Simulation summary

At the r²SCAN level, K2UB2O7 in C2/c shows an effective mass of holes in the b direction of 1.5 m0, a hole effective mass along a direction 5° from [101] of 4.0 m0 and a hole effective mass along a direction 5° from [10−1] of 19 m0.